Hᵢ (q = 0) in KAgRuF₆ (P312, No. 149) (27-atom cell) was studied in r²SCAN, where its net spin magnetisation per cell equals 5 μB and its largest local magnetic moment (spin contribution) equals 1.307 μB. Within PBEsol, Cuᵢ (q = 0) in Ni₅O₈ (R-3m, No. 166) (26-atom cell) (remark: doubtful: a reported test of magnetic order or of stability may not show what is said of it) is found to have a net spin magnetisation per cell of 0.613 μB. V_O (q = 0) (site 6 of 7) in K₂Cu₃Ge₅O₁₄ (P-1, No. 2) (48-atom cell) was studied in PBEsol, where its net spin magnetisation per cell equals 3.996 μB and its largest local magnetic moment (spin contribution) equals 0.612 μB. Bi substituting for Cu in H2CuSe2O6 (P21/c) (1 in 4) was studied in PBEsol (remark: not the ground state), where its net spin magnetisation per cell equals 2 μB and its largest local magnetic moment (spin contribution) equals 0.480 μB.